Crystal; Case; Theory; Remark; Result
monoclinic (P21/c) ZrO2 with Y on 6.25% and Ge on 3.12% of cation sites and compensating vacancies on 1.56% of O sites; zero external stress, random alloy modelled by one Zr29Y2GeO63 SQS; r2SCAN+rVV10; -; "mean Z* of Y 3.96 e; mean Z* of Zr 5.26 e; mean Z* of Ge 3.99 e; mean Z* of O -2.61 e"
Y-doped m-HfO2 (P21/c), 6.25 cat% Y, with 1.56% compensating O vacancies; lattice-matched to the polar phase's (001) plane under -3% biaxial strain, own minimum-energy orientation, cation disorder from a single Hf30Y2O63 SQS; r2SCAN+rVV10; -; "mean Z* of Y 3.97 e; mean Z* of Hf 5.12 e; mean Z* of O -2.56 e"
t-phase HfO2 (space group P42/nmc) with 6.25 cation% Y and 6.25 cation% Ta; zero external stress, random alloy modelled by one Hf28Y2Ta2O64 SQS; r2SCAN+rVV10; the tetragonal cell is distorted, and is tetragonal only on average; "mean Z* of Y 4.00 e; mean Z* of Hf 5.27 e; mean Z* of Ta 6.18 e; mean Z* of O -2.62 e"
polar orthorhombic (Pca21) Hf0.5Zr0.5O2 with Y on 6.25% of the cation sites, compensating vacancies on 1.56% of the O sites and uncompensated vacancies on 3.12% of the O sites; stress-free, one quasi-random Hf15Zr15Y2O61 cell; r2SCAN+rVV10; -; "mean Z* of Y 4.11 e; mean Z* of Hf 5.18 e; mean Z* of Zr 5.13 e; mean Z* of O -2.67 e"